Calculated properties

At the DFT (r2SCAN) level, MnGa6 (P2_1/m) shows a mean Mn Bader volume of 13.0 Å3 and a mean Ga Bader volume of 18.3 Å3.
According to r2SCAN+rVV10, C7H12Cl2O (P-1) has a mean C Bader volume of 8.2 Å3, a mean H Bader volume of 6.4 Å3, a mean O Bader volume of 18.2 Å3 and a mean Cl Bader volume of 30.4 Å3.
At the DFT (r2SCAN) level, CrPd6Au (P4/mmm) shows a mean Cr Bader volume of 10.5 Å3, a mean Pd Bader volume of 15.5 Å3 and a mean Au Bader volume of 17.3 Å3.
At the r2SCAN+rVV10 level, CsLi2AcBi2 (P-3m1) shows a mean Cs Bader volume of 44.8 Å3, a mean Li Bader volume of 4.6 Å3, a mean Ac Bader volume of 29.6 Å3 and a mean Bi Bader volume of 62.8 Å3.